[GGA-PBEsol] PtTiY [P4/nmm] (remark: without LO-TO splitting): top zone-centre optical mode = 295 cm-1
[GGA-PBEsol] Al4SSn2Te [I-4] (remark: without LO-TO splitting): top zone-centre optical mode = 335 cm-1
[BEEF-vdW] Ag4Nb [I4/m] (remark: without LO-TO splitting): top zone-centre optical mode = 168 cm-1
[r2SCAN meta-GGA] Mn3Mo [Immm], -2.4% (001) biaxial strain (remark: doubtful; without LO-TO splitting): top zone-centre optical mode = 295 cm-1